Calculated properties

We ran r2SCAN+rVV10 on Ge2MoO7 (space group #4) and found that its energy of formation is -1.81 eV per atom. When Ta2NbO8 (space group #2) is calculated with r²SCAN, the energy of formation is -2.85 eV per atom. When PdSiS3 (space group #55) (non-spin-polarized) is calculated with rev-vdW-DF2, the energy of formation is -0.55 eV per atom. When Mg2HfMoCo4 (space group #123) is calculated with r²SCAN, the energy of formation is -0.02 eV per atom. When Mg2MnSnO6 (space group #163) is calculated with r2SCAN+U+rVV10, the energy of formation is -2.41 eV per atom. When NiCoScF7 (space group #2) is calculated with r2SCAN+U, the energy of formation is -3.07 eV per atom. We ran r2SCAN+rVV10 on PbTaS2 (space group #194) and found that its energy of formation is -1.02 eV per atom. We ran r²SCAN on WRe3C2 (space group #156) and found that its energy of formation is -0.04 eV per atom. When Hf2MoO7 (space group #2) is calculated with r2SCAN+rVV10, the energy of formation is -3.08 eV per atom. We ran r2SCAN+rVV10 on AgGa4P3Se2 (space group #115) and found that its energy of formation is -0.50 eV per atom. We ran r2SCAN+rVV10 on NbCo2As3 (space group #166) and found that its energy of formation is -0.24 eV per atom. When Na3FeSc2Ir2O9 (space group #160) is calculated with r²SCAN, the energy of formation is -2.07 eV per atom. When MgNiZrO4 (space group #1) is calculated with r2SCAN+U, the energy of formation is -2.78 eV per atom. We ran r2SCAN+rVV10 on Ag3GaI4 (space group #63) and found that its energy of formation is -0.29 eV per atom. We ran r2SCAN+rVV10 on V2OS3 (space group #12) and found that its energy of formation is -1.36 eV per atom. When Ti3InBi (space group I4/mmm) is calculated with r2SCAN+rVV10, the energy of formation is -0.26 eV per atom. When LiNbCrB6 (space group P63/mmc) (no spin) is calculated with r²SCAN, the energy of formation is -0.49 eV per atom. When Ge2ReO6 (space group #162) is calculated with r2SCANh, the energy of formation is -1.68 eV per atom. We ran r2SCAN+U+rVV10 on BiCuNi2O6 (space group Pnnm) and found that its energy of formation is -1.01 eV per atom. We ran r²SCAN on WMnB (space group #63) and found that its energy of formation is -0.27 eV per atom. When Na3Mn2P3 (space group #74) is calculated with r²SCAN, the energy of formation is -0.58 eV per atom. We ran r²SCAN on Fe3PdAl4 (space group #139) and found that its energy of formation is -0.38 eV per atom. When RuNb2O5 (space group P-1) is calculated with r²SCAN, the energy of formation is -2.40 eV per atom. When LaVF7 (space group P212121) is calculated with r2SCAN+U+rVV10, the energy of formation is -3.66 eV per atom.